crystal	system	method	remark	lower limit of log10 of the uptake rate on TiN(100) over that on SiO2 (150 °C)	upper limit of log10 of the uptake rate on TiN(100) over that on SiO2 (150 °C)
uncovered TiN(100) compared with amorphous SiO2 having an OH density of 4.1 nm⁻²	initial uptake of bis(tert-butylimido)bis(dimethylamido)molybdenum after the inhibitor trimethoxy(propyl)silane (100 Pa; a full layer wherever it stays), precursor pressure at the surface 10 Pa	transition-state theory on optB88-vdW//r2SCAN+rVV10 (no better than guessing on published processes)	r2SCAN+rVV10 missed its lab check on sticking probabilities; first steps on ideal surfaces, not a film's selectivity; one patch of a glass that a learned potential made; the limits are for a further step that takes 1 s or no time; the slab has a lower form; this approach missed its lab check on selectivity; uptake on SiO2 may be too high; uptake on TiN(100) may be too high	-26.6	-22.7